Q: What does r2SCAN+D3(BJ)-ATM give for PtZrS2Se2 (P2/m)?
A: The me* is 0.42 mₑ.